Simulation summary

According to PBEsol ΔSCF on r2SCAN+rVV10 geometries, a surface Al atom (bonded to 3 N, and to Cl of the adsorbate; level with the adsorbate-free surface's top heavy atom; one of 2 alike) beside the adsorbed product of the step Si2Cl6 → SiCl3* + SiCl3* (SiCl3 = trichlorosilyl) on bare AlN(10-10) (coverage 1.08 per nm²) (remark: its lab check passed, but had no case like this; its calibration, in a metal, may not carry over; the product may have lower forms) has an Al 2p3/2 BE (vs. E_vac of the adsorbate-free surface, one-point calibration to experiment) of 77.91 eV. At the PBEsol level, Zn diffusion along the Σ3 (111)[1-10] symmetric tilt grain boundary in bcc Mo (remark: the same calculation in r2SCAN missed its lab check) shows a relative energy of substitutional Zn, referenced to the most stable Zn state there of 0.00 eV, a relative energy of the substitutional Zn–vacancy pair on Mo sites, referenced to the most stable Zn state there of 0.66 eV and a Zn interstitial(cy) energy relative to the Zn ground-state configuration there of 0.31 eV. According to PBEsol on HSE06 geometries, Pd on In's site in bixbyite In2O3 (Ia-3) (charge 0, spin 1/2, on the In site with 6 O at a mean 2.18 Å, about Ci symmetry) has a total net spin on indium atoms of 0.02 electrons, a total net spin on oxygen atoms of 0.43 electrons and a total net spin on palladium atoms of 0.55 electrons. At the ωB97M-V/SMD//B3LYP-D4 with 12 explicit outer waters level, [Ce(H3SiO4)2(H2O)6]²⁺ in aqueous solution (dodecahedral, singlet, ligand bound by 2 O, protonated at O ×6; ligand, in any protonation state: silicate) shows a total charge on the outer waters from IAO population analysis of 0.58 e. At the B3LYP-D4/C-PCM level, the aqueous cleavage of the Si-H bond of SiH(NH2)2-H (a cluster model of hydrogen-rich nitride or polysilazane) by water (model with 3 extra explicit waters, reacting associatively in pure water) (remark: this method missed its lab check; another path, with a much lower barrier, may be taken instead) shows a ΔG(lower → upper point) at T = 25 °C using the barrier-determining pair from ωB97M-V of 67.8 kJ/mol. At the DD-PBE0 on HSE06 geometries level, a Cd atom occupying a Ga lattice site complexed with a Cd atom occupying a Ga lattice site (Cd_Ga–Cd_Ga) in gallium nitride (charge +1, spin 3/2, about C1 symmetry, nucleus: Cd with 4 N at 2.12 to 2.23 Å, part of the defect, 2.17 Å from the atom with the most spin) (remark: the isotropic part lacks core polarization) shows an isotropic part of the hyperfine interaction with cadmium-111 of 221 MHz and an anisotropic ¹¹¹Cd hyperfine coupling constant b (A∥ = a + 2b) of 10.3 MHz. According to PBE0-D3(BJ)/SMD//B3LYP-D4, the reaction of F⁻ and NH4⁺ with GeH2(OH)-GeH3 in water breaking the Ge-Ge bond (cluster model of Ge) (with 3 extra water molecules treated explicitly, 1 mol L⁻¹ preassembled etchant, via an associative pathway) (remark: this method missed its lab check) has a Gibbs energy change ΔG for forming the prereaction complex from the separated reactants at 25 °C of 18.9 kJ/mol, a Gibbs free energy at 25 °C of adduct intermediate Int1 referenced to the infinitely separated reactants of 36.5 kJ/mol, a G_rel of the second TS (Ge–Ge bond rupture, 25 °C, zero at the isolated reactants) of 119.6 kJ/mol, a second-intermediate free energy referenced to the free reactants (bond broken, entering group bonded to the centre, 25 °C) of 111.8 kJ/mol, a ΔG(separated reactants → H-transfer TS3) at 25 °C of 120.0 kJ/mol and a product-complex free energy at 25 °C, referenced to the free reactants of 46.3 kJ/mol. At the r2SCAN+rVV10//rev-vdW-DF2 level, the reaction HfCp2(NH)Cl* → HfCp2(NH)* + Cl* on Hf/N-terminated HfN(100) (remark: the same calculation in rev-vdW-DF2 missed its lab check) shows a reaction barrier measured from the adsorbed reactant of 0.13 eV. According to rev-vdW-DF2, the band of the rock of CH3 bonded to N (mixed with the rock of CH3 bonded to C; N-C stretch of CH2 bonded to C and N; the higher in wavenumber of 2 such; 6 modes per cell) at the reacting site after the step Hf(NEtMe)4 → Hf(NEtMe)3* + NEtMe* on clean p(2×2)-reconstructed Ge(100) surface with asymmetric dimers (computational cell 1.3 nm² in area) (remark: the product may have lower forms) has a harmonic vibrational frequency (intensity-weighted average) of 1137 cm^-1. According to optB88-vdW on rev-vdW-DF2 geometries, an ordered monolayer of the amine C6H7N (R-NH2 → RNH2*, R = phenyl) on clean Ni(111) single-crystal surface (3.21 molecules/nm², 1 per cell) (remark: not checked against measurements; noisy by about 0.05 eV) has a substrate workfunction (WF) before SAM deposition of 5.38 eV. At the r2SCAN level, a free-standing 0.77 nm diameter [111] nanowire of Nb3Al (Pm-3n) (24 atoms per repeat, as Al6Nb18) (remark: not checked against measurements; magnetic here, unlike the bulk, perhaps spuriously) shows a formation energy per atom relative to the parent bulk crystal at 0 K of 1.300 eV atom⁻¹ and an effective surface energy γ_eff at 0 K (excess energy per nominal area) of 2.28 J m⁻². According to PBEsol ΔSCF on r2SCAN+rVV10 geometries, an O atom (in BClHO; bonded to H and B; donating an H bond to O) of the adsorbed product of the step O-BCl2* + H2O → O-BCl(OH)* + HCl (earlier: BCl3 binds at O-H and loses Cl as HCl) on non-crystalline InGaZnO4 carrying 6.9 OH per nm² of surface (θ = 0.86 nm⁻²) (remark: its lab check passed, but had no case like this; one small patch, and a learned potential made the glass; the surface is metastable, as it has a lower form; the product may have lower forms) has an O 1s BE (vs. E_vac of the adsorbate-free surface, one-point calibration to experiment) of 536.74 eV and an EB(O 1s) − EB(substrate O 1s) of 2.10 eV. At the r2SCAN+rVV10 level, layered hexagonal (held flat) AlN with Mg on 8.33% of the cation sites and Si on 8.33% of the cation sites (clamped to the wurtzite phase's (0001) plane at +1% biaxial strain, one quasi-random Al40Mg4Si4N48 cell) (remark: the same calculation in HSE06 missed its lab check) shows a calculated electronic band gap (counting any defect levels) of 3.82 eV. According to ωB97M-V/SMD//B3LYP-D4, TS3 (aqueous Mo–O cleavage by HF2⁻, MoO2(OH)-OMoO2OH cluster model of MoO3) (4 further explicit waters, etchant at 1 mol/L, a path on which the metal first binds the new group; at this point: H transfer) has a WBI(Mo–O_leaving) of 0.25, an IAO charge on the central Mo atom of 1.96 e and an intrinsic atomic orbital (IAO) charge of the departing oxygen of -0.86 e. According to PBEsol on HSE06 geometries, an O vacancy with added 2 F (charge 0; 5.3 Å into the amorphous SiO2 from the interface; nearest its centre are O at 1.4 Å, Si at 1.9 Å and O at 2.0 Å) in a stack of amorphous SiO2 on amorphous InGaZnO4 (model 2) (remark: atoms' shifts narrowly missed their lab check; one small model of the interface) has a Si 2p ΔBE due to the defect (initial state, single atom, r = 2.7 Å from the defect centre) of -0.03 eV, an O 1s ΔBE due to the defect (initial state, single atom, r = 3.1 Å from the defect centre) of -0.08 eV, an O 1s ΔBE due to the defect (initial state, single atom, r = 3.4 Å from the defect centre) of -0.17 eV, a Si 2p ΔBE due to the defect (initial state, single atom, r = 3.8 Å from the defect centre) of 0.24 eV, an O 1s ΔBE due to the defect (initial state, single atom, r = 3.8 Å from the defect centre) of 0.01 eV and an O 1s ΔBE due to the defect (initial state, single atom, r = 3.9 Å from the defect centre) of 0.07 eV. According to rev-vdW-DF2, an ordered monolayer of the thiol C8H18S (R-SH → RS* + ½ H2, R = octyl) on bare RuAl(110) surface (remark: not checked against measurements; r2SCAN+rVV10's magnetism here may be an artefact; a small difference, which magnifies errors) has a differential reaction energy per molecule from 3.19 to 3.99 molecules/nm² (negative = favorable) of -2.8 eV and a differential reaction energy per molecule from 3.99 to 5.32 molecules/nm² (negative = favorable) of -1.9 eV. According to HSE06 on r2SCAN geometries, SiGe (space group F-43m) doped with 7.3×10²⁰ cm⁻³ Mg occupying 3.12% of the Ge sublattice (non-SOC calculation, ordered alloy host at its undoped r2SCAN lattice constants, periodic neutral impurity array) (remark: not checked against measurements; unreliable, as the coarse k-mesh may polarize the carriers falsely; its carriers are neither clearly free nor bound) has a total moment μ_tot per dopant of 2 μ_B, a magnetic moment of the magnesium atom of 0.05 μ_B and a magnetic moment on the atoms neighboring Mg of 0.39 μ_B. At the HISS level, V_In near the interface of coherently strained In0.5Ga0.5As on InP(001) (5.1 Å from the interface 1 plane, in In0.5Ga0.5As, coordinated to 4 As) (remark: one site in one model; a metastable level in HSE06; the defect moves or rebonds away from this site; not converged with the cell's size; the same calculation in HSE06 missed its lab check) shows an Et − Ev (+2/+1), In0.5Ga0.5As of 0.01 eV. At the DLPNO-CCSD(T)/CBS//B3LYP-D4 plus ωB97M-V/SMD solvation level, the cleavage of the Ge–Si bond by HF in water for the GeH2F-SiH3 cluster model of SiGe (explicit solvation by 3 extra waters, 1 molar etchant, direct channel, not via an adduct) (remark: this method missed its lab check; ωB97M-V's barriers for Ge and SiGe are far above those from measured etch rates) shows an overall free-energy barrier ΔG‡ (25 °C, largest climb from the reactants or any earlier minimum) of 174.3 kJ/mol and a common logarithm of the transition-state theory (TST) rate per bond per second in 1 molar etchant at 25 °C of -17.7. According to G0W0@ωB97X-D3(BJ)//ωB97X-D3(BJ), gaseous Al(Me-amd) (name: (N,N'-dimethylacetamidinato)aluminium) has an ionisation energy of occupied level 1, counted from the highest, degenerate levels grouped of 7.0 eV. At the r2SCAN with semicore states level, an O atom (bonded to 1 In, 2 Ga and 1 Zn at 1.84 to 2.24 Å) in amorphous In-Ga-Zn-O (In:Ga:Zn = 1:4:1) (melt-quench model no. 4, without defects) (remark: such values missed their lab check; a learned potential made the glass) shows a ¹⁷O NMR quadrupolar coupling parameter C_Q of 3.05 MHz. At the HSE06 ΔSCF on r2SCAN geometries level, an O atom (neighbours Ga at 1.88 Å (which has 5 O), Ga at 1.89 Å (5 O), Ga at 1.98 Å (4 O); 2.93 Å from the defect) at an O vacancy (charge 0; the missing O was bonded to 3 Ga; nearest metals Ga at 1.4 Å, Ga at 1.7 Å, Ga at 2.8 Å, Ga at 3.1 Å and Ga at 3.3 Å) in non-crystalline In-Ga oxide of metal composition In:Ga = 1:5 (remark: not checked against measurements; a learned potential made the glass; includes a lasting rearrangement of the glass) shows a core-electron binding energy shift ΔCEBE of O 1s from the O mean in the defect-free film of -1.16 eV. At the r2SCAN with HSE06 band edges level, Ar at an interstitial site (Ar_i) in ordered Mg0.5Zn0.5O (Pmc21, no. 26) (ordered compound, μi set to the pure elements) (remark: a lower state may be missing; not checked against measurements) shows a defect formation energy at mid-gap of 5.15 eV and a preferred defect charge q with the electron chemical potential at mid-gap of 0.00 e. According to DD-PBE0 on HSE06 geometries, a Ca atom occupying a Hf lattice site complexed with a missing O atom (Ca_Hf–v_O) in m-hafnium oxide (charge -1, spin 1/2, on the O site with 3 Hf at a mean 2.08 Å, about C1 symmetry, nucleus: O with 3 Hf at 2.06 to 2.11 Å, 2.11 Å from the atom with the most spin) has an isotropic hyperfine parameter a for ¹⁷O of -6.45 MHz, an anisotropic ¹⁷O hyperfine coupling constant b (A∥ = a + 2b) of -3.40 MHz and an atomic spin population (Voronoi partitioning) of 0.054 electrons. At the r2SCAN+rVV10 level, a neutral Te atom on Si's site in hydrogen-covered silicon (111) surface (slab model with a 1.15 nm² lateral cell) (remark: this method missed its lab check) shows a segregation energy to the first (surface) atomic layer, referenced to the eighth layer (negative if favorable) of 0.99 eV, a layer-8-to-layer-4 segregation energy, negative if favored of 0.05 eV and a surface segregation energy from layer 8 with the site's H removed to ½ H2 in the gas phase (negative if favorable) of -1.54 eV. According to PBE0-D3(BJ)//ωB97X-D3(BJ), the gas-phase dissociative ionization e⁻ + Fe(dmbd)(CO)3 → Fe(dmbd)(CO)2 + CO⁺ + 2 e⁻ (dmbd: 2,3-dimethylbutadiene) (remark: not checked against measurements; the double hybrid and the other functionals disagree; a ground state's spin is unsure) has a thermodynamic threshold energy at 0 K of 15.81 eV. At the rev-vdW-DF2 level, the reaction SiH3N(CH3)2* → SiH2N(CH3)2* + H* on Ni/Si-terminated NiSi(111) precovered with 8.6 CO per nm² (1.16 nm² cell) (remark: this method missed its lab check on clean surfaces' barriers; the barrier may be too high, as the path starts above the reactants' lowest state; the surface itself rearranges; the layer rearranges into a higher form than its reference, and a lower one may exist; it binds differently on the clean surface; the clean surface's value is doubtful) shows a transition-state energy relative to that on the clean surface, both referenced to the gas phase of 1.56 eV. At the r2SCAN + T-matrix level, Cl on P's site in zinc-blende InP (F-43m) (neutral, Cl relaxed off the site, like an interstitial beside a vacancy) (remark: not checked against measurements; rough, as an atom is too loosely held to be harmonic) shows a minimum resonant phonon-scattering frequency, sharp or broad, from the phase shifts δ(ω) of 1.2 THz. According to RPBE//r2SCAN+rVV10, the reaction 1/2 Br2(g) → Br(surface) on ruthenium (10-10) surface, bare before adsorption, with 1.1 × 10¹⁴ Br atoms/cm² adsorbed (periodic surface cell, 0.92 nm² in area) (remark: r2SCAN+rVV10 missed its lab check; r2SCAN+rVV10's magnetism here may be an artefact) has a cumulative average reaction energy up to this coverage, starting from zero of -2.06 eV. According to RPBE ΔSCF on r2SCAN+rVV10 geometries, a surface Ta atom (bonded to 5 N, and to O of the adsorbate; 0.4 Å below the adsorbate-free surface's top heavy atom) beside reacted SiMe3(OMe) (split into C3H9Si (on N) and CH3O (on Ta)) on distorted cubic TaN(100) without adsorbates (θ = 0.65 nm⁻²) (remark: its lab check passed, but had no case like this; the thin slab distorts; the surface is metastable, as it has a lower form; the slab is probably too thin, so it may be 0.4 eV off; other products may be lower) has an EB(Ta 4f7/2) − EB(substrate Ta 4f7/2) of 0.14 eV. At the HSE06 on r2SCAN geometries level, a Ga atom (neighbours O at 1.78, 1.84 and 1.90 Å; nearest metal Zn at 2.68 Å; 1.56 Å from the defect) with the most spin in its sphere at an O vacancy (charge +1; the missing O was bonded to 2 Ga and 1 Zn; nearest metals Ga at 1.6 Å, Ga at 2.0 Å, Zn at 2.4 Å, Zn at 3.1 Å and Zn at 3.2 Å) in non-crystalline Ga-Zn oxide of metal composition Ga:Zn = 1:1 (remark: a learned potential made the glass; this form is never the stable one in HSE06) shows an integrated s spin density within the atom's PAW sphere of 0.095 electrons, an α minus β p-electron population in the atom's PAW sphere of 0.122 electrons and a l = 2 spin population in the atom's PAW augmentation sphere of 0.012 electrons. According to transition-state theory on r2SCAN+rVV10 with PBEsol's prefactor, the Al monomer at an A step (square microfacet) on Rh(111) (remark: this method missed its lab check on barriers; the slab's magnetism may be an artefact) has a step-down hop rate per path at 25 °C of 61000 s⁻¹, a step-down hop rate per path at 100 °C of 2.2e+06 s⁻¹, a step-down hop rate per path at 250 °C of 1.3e+08 s⁻¹ and a step-down hop rate per path at 400 °C of 1.3e+09 s⁻¹.